monoclinic Hf2ScZn9 [C2/m], (100)-oriented surface, 12.5 Å thick film / HSE06 hybrid DFT / work function φ: 4.0 eV
Zr2BN [Cmcm], (100) surface, 8.3 Å film / HISS / work function φ: 3.6 eV
triclinic CaCu11Si [P-1], H_i× defect, 26-atom simulation cell, with respect to the elemental phases / DFT (PBEsol) / energy of formation: -0.1 eV
orthorhombic Ca2N3V [Cmc2_1], Mo_V defect, sublattice concentration 1/6 / HISS (remark: doubtful) / calculated largest gap near EF: 1.854 eV
monoclinic CoPt3Si4Ti4 [Pm] / BEEF-vdW / DOS within ~0.4 eV of EF: 0.600 states/eV per atom
tetragonal CaLa2O2 [I4/mmm], (101)-oriented surface, 12.0 Å thick film / DFT-LDA / work function φ: 2.2 eV
rhombohedral In3Te4Y [R-3m], V_In× defect (site 2 of 2), 32-atom simulation cell, with respect to the elemental phases / MACE-MPA-0 (machine-learned potential) / energy of formation: 0.3 eV
orthorhombic Ge2IrNi [Pmc2_1] / rev-vdW-DF2 / DOS within ~0.4 eV of EF: 0.329 states/eV per atom
tetragonal Ca3Mg4Sc [P4/mmm], Na_Ca defect (next to 5 Ca, 8 Mg and 1 Sc), sublattice concentration 1/12 / HSE06 hybrid DFT (remark: doubtful: it includes the strain energy of another functional's geometry) / substitutional energy: 0.5 eV
chalcopyrite In0.5Ga0.5Sb, (110)-oriented surface, 8.9 Å thick film / HSE06 hybrid DFT / E_surf: 0.5 J m-2
orthorhombic FeNiPdPt [Amm2], V_Ni× defect (site 1 of 2), 32-atom simulation cell, with respect to the elemental phases / BEEF-vdW (remark: doubtful: it includes the strain energy of another functional's geometry) / energy of formation: 1.2 eV
monoclinic CaO2 (calcium peroxide) [C2/c], (010)-oriented surface, 7.1 Å thick film / HISS / CBM depth below vacuum: 1.1 eV
Ba2Sr2Ge2AsSe7 [P1], middle pair / HSE06 hybrid DFT (remark: doubtful: the reference from which the result counts may be unsound) / E(pair) − E(isolated defects): -0.595 eV
tetragonal magnesium orthotitanate / r2SCAN-L / calculated largest gap near EF: 3.588 eV / calculated ε(lowest unoccupied) − ε(highest occupied): 3.588 eV
tetragonal Br2I4PtRb2 [I4/mmm], Se_Br defect, sublattice concentration 1/8 / HSE06 hybrid DFT (remark: doubtful: the cell's symmetry or starting geometry may have kept it from a lower structure) / calculated largest gap near EF: 0.943 eV / calculated ε(lowest unoccupied) − ε(highest occupied): 0.943 eV
monoclinic ordered Cu2Hf0.5Zr0.5Se3 [Pm] / r2SCAN+D3(BJ) (remark: doubtful) / electron effective mass m*: 0.61 m₀
CaMgAu4In2 [R-3m], (11-20) surface, 4.8 Å film / HSE06 hybrid DFT / calculated Eg: 0.0 eV
ScPd2Zn3 [P6/mmm], Pt substituting for Pd, 8.33% Pt / HSE06 hybrid DFT / DOS within ~0.4 eV of EF: 0.448 states/eV per atom
trigonal Cd6S2Se3Te [P31m] / DFT (PBEsol) / calculated Eg: 0.7 eV
In3O4 [I41/amd], Si substituting for In (4-fold site), 1 in 12 / r2SCAN meta-GGA / lattice parameter a: 6.513 angstrom / c: 9.424 angstrom / mean distance between the dopant and its 4 nearest neighbours: 1.691 angstrom / volumetric strain based on volume per atom: -0.061 %
orthorhombic AgIrMo5Ti [Pmm2] / vdW-DF-cx / DOS within ~0.4 eV of EF: 0.997 states/eV per atom
cubic CrF6La [Fm-3m], (001)-oriented surface, 12.6 Å thick film / HSE06 hybrid DFT / CBM depth below vacuum: 3.3 eV
hexagonal Al3CuIrNiY3 [P-6] / DFT (PBEsol) / DOS within ~0.4 eV of EF: 0.755 states/eV per atom / enthalpy of mixing ΔH_mix from the P-62m end members Y3IrNi2Al3 and Y3IrCu2Al3: -3.545 meV atom⁻¹
hexagonal MoS4Ta [P-6m2], As_S defect (next to 3 Mo), sublattice concentration 1/16 / rev-vdW-DF2 / substitutional energy: 1.9 eV
TaWGe [P31m], V substituting for Ta, 1 in 9 / GAM / DOS within ~0.4 eV of EF: 0.422 states/eV per atom
tetragonal CaCs2F4 [I4/mmm], (001)-oriented surface, 14.7 Å thick film / HSEsol / calculated Eg: 6.8 eV
cubic GaGePt [F-43m], (110)-oriented surface, 4.2 Å thick film / DFT-LDA (remark: doubtful: it includes the strain energy of another functional's geometry) / E_surf: 1.2 J m-2
orthorhombic ordered Cs1.5Rb0.5CaH4 [Amm2] / WC (remark: doubtful: it includes the strain energy of another functional's geometry) / formation energy from the elements: -0.4 eV per atom
In4GaP4Sb [Imm2] / PET-OMat-S+D3(BJ) (machine-learned potential) / shear modulus (VRH average): 28.26 GPa / aggregate Young's modulus Y (VRH): 73.31 GPa / Poisson's ratio νH in the Hill approximation: 0.297 / HV (empirical estimate): 4.268 GPa / aggregate compressional wave velocity VP: 4.456 km/s / S-wave velocity of the polycrystalline material: 2.395 km/s
triclinic ordered Mo0.5W1.5OsTe4 [P1] / r2SCAN+rVV10 (remark: doubtful: it includes the strain energy of another functional's geometry) / enthalpy of mixing ΔH_mix from the P-1 end members Mo2OsTe4 and W2OsTe4: -1.401 meV atom⁻¹
rhombohedral In2MnO6Sn [R-3] / r2SCAN meta-GGA (remark: not the ground state) / DOS within ~0.4 eV of EF: 0.135 states/eV per atom / spin polarisation of the electronic states near the Fermi level: 98.72 % / highest spin moment of any atom: 4.405 μ_B
tetragonal Al5TaTi4 [P4/mmm], (110)-oriented surface, 4.0 Å thick film / HSE06 hybrid DFT / calculated Eg: 0.0 eV